Computed values

crystal	system	method	remark	result
W at the Σ11 (113)[1-10] symmetric tilt grain boundary in fcc Ir	one solute atom per 0.86 nm²	r²SCAN	not checked against measurements	free-surface segregation energy from a substitutional site in bulk Ir (negative if bound) (solute at its most stable site on either fracture surface) -0.01 eV
amorphous oxide with a metal composition of In:Ga:Zn = 2:2:1	In atom (bonded to 7 O; to 6 O without the defect; 2.75 Å from the defect) at interstitial H (charge +1; as a hydroxyl; nearest metals In at 2.5 Å, In at 2.7 Å, In at 2.7 Å, In at 2.7 Å and Zn at 2.7 Å)	r²SCAN	such values missed their lab check, which had only other elements; a learned potential made the glass; includes a lasting rearrangement of the glass; the sign means little, as η is near 1	quadrupole coupling C_Q of ¹¹⁵In 115 MHz; field-gradient asymmetry η 0.95
GaAs	point defect Ru_Ga, total spin moment of 1 μB in the 0 charge state and 2 μB in the -1 charge state	r²SCAN	the spin is unsure; such values missed their lab check	relaxation energy (charge 0, from the geometry of charge -1) 0.14 eV; Huang Rhys factor (charge 0, from the geometry of charge -1) 10; effective phonon energy (charge 0, along the 0/-1 configuration coordinate) 13 meV; relaxation energy (charge -1, from the geometry of charge 0) 0.14 eV; Huang Rhys factor (charge -1, from the geometry of charge 0) 9.7; effective phonon energy (charge -1, along the 0/-1 configuration coordinate) 13 meV
amorphous oxide with a metal composition of In:Ga:Zn = 1:3:6	O atom (bonded to 3 Ga and 1 Zn at 1.87 to 2.03 Å), quenched sample no. 2, free of defects	LAK on r2SCAN geometries	such values missed their lab check; a learned potential made the glass	quadrupole coupling C_Q of ¹⁷O -1.98 MHz